According to G0W0 from r²SCAN, Al₂ScO₃N (R3m) has a smallest direct quasiparticle gap from G0W0 on top of r2SCAN of 6.79 eV and a r2SCAN-based G0W0 direct–fundamental gap difference of 0.13 eV.
At the r²SCAN, from the Fermi surface level, In₅Hf₂ (P4/mbm) shows a direction-averaged plasma frequency of 3.35 eV.
At the r²SCANh level, LiCrSn2Se6 (C2/m) shows a band gap calculated with the r2SCANh hybrid functional of 1.32 eV and a r²SCANh direct–fundamental gap difference of 0.00 eV.
According to DFT-PBEsol, RuSc₂ (I4/mmm) has a ΔH_f of -0.45 eV/atom.
At the r²SCAN+rVV10 level, Sn₃ScSbTe₃ (Pm-3m) shows a ΔH_f of -0.42 eV/atom.
At the DFT-r2SCAN level, cesium metatitanate (Cmcm) shows a theoretical density of 4.28 g/cm³, a formation energy with respect to competing phases of 13 meV/atom and an atomization energy per atom of 5.03 eV/atom.
According to DFT-r2SCAN, LiNbSi₂O₇·3H₂O (P1) has a ΔH_f of -2.04 eV/atom.
According to DFT-r2SCAN, In₃CuPb₂S₇ (Cm) has a magnetic moment per atom of 0.00 μB per atom.
At the derived from perturbation theory for the dielectric response (r²SCAN) level, ScNiAs (F-43m) shows a maximum principal refractive index n_max of 3.99 and an average Ni BEC of -2.48 e.
At the DFT-r2SCAN level, zirconium oxide (P2₁/m) shows an energy liberated by reaction with solid H2O of 0.00 eV per molecule.
At the DFT-r2SCAN level, Cd₃La (Fm-3m) shows an α²F-weighted log-average phonon energy from r2SCAN of 7.3 meV, a r2SCAN London penetration depth λ_L in the clean limit of 47 nm, a clean-limit coherence length (r2SCAN) of 3193 nm, a twice the first moment of the Eliashberg function α²F(ω) in r2SCAN of 40 meV² and a thermodynamic critical field H_c at 0 K of 2 mT.
At the r²SCAN, from the optical spectrum level, Pd₂Na₇As (C2/m) shows a Drude plasma energy ħω_p of 3.24 eV.
At the DFT-r2SCAN level, Ru₁₂Sc₂P₇ (P-6) shows a width of the hyperbolic energy window of 0.00 eV, a CIELAB chroma of 1, a CIE L* of 78, a CIE a* of 0.00, a CIELAB b* of 1 and a lowest principal plasma energy of 1.35 eV.
At the linear response in PBEsol level, MoTaLu₂C₄ (R-3m) shows an electron-phonon mass enhancement parameter λ of 1.09.
According to DFT-HSE06, Cu₃TlS₂ (C2/m) has a theoretical energy gap of 1.14 eV.
According to DFT-r2SCAN, K3CuW2O8 (P-1) has a volume of 17.2 Å³/atom.
According to DFT-r2SCAN, Ca₂SrN₂ (P-3m1) has a volume of 18.5 Å³/atom.
According to r²SCAN+rVV10, RbB₂F₇ (Cm) has a theoretical density of 2.63 g/cm³, a formation energy with respect to competing phases of 22 meV/atom and an atomization energy per atom of 5.12 eV/atom.
According to DFT-PBEsol, barium digermanide (P-3m1) has an electrical resistivity at 300 K of 44.4 micro-ohm cm.
At the DFT-PBEsol level, ZrCuSi (P63/mmc) (wavelength: 633, thickness: 10) shows a lowest principal plasma energy of 3.72 eV, an ω_p,mid/ω_p,max (principal values) of 0.71, a 633 nm reflectivity of 51 %, a −ε′/ε″ (633 nm) of 0.00, a CIE L* of 74 and a CIE a* of 3.
According to DFT-r2SCAN, Al₂BP₃O₁₂ (C2) has a static dielectric constant of 4.1.
At the DFT-r2SCAN level, Zn₂Li₃NaCl₈ (P2₁/m) shows a clamped-ion dielectric permittivity ε(∞) of 2.78.
At the r²SCAN, averaged at 300 K level, sulvanite copper tantalum sulfide shows an average hole effective mass of 1.02 m_0.
At the a learned potential, quasi-harmonic to first order, on a structure that the potential relaxed and DFT didn't level, Pt₄BaSb₁₂ (Im-3) shows a mean linear thermal expansivity at room temperature calculated with a machine-learned force field (MLFF) of 7.4 ppm/K, a MLIP-predicted mean CLTE, 300 K to 1000 K of 7.6 ppm/K, a Grüneisen γ (300 K, ML potential) of 1.20, a (∂P/∂T)_V at room temperature from a machine-learned interatomic potential of 1.92 MPa/K, a lattice thermal expansion coefficient (1/a)(da/dT) at room temperature with an ML potential of 7.4 ppm/K and a b-axis CTE at room temperature (ML potential) of 7.4 ppm/K.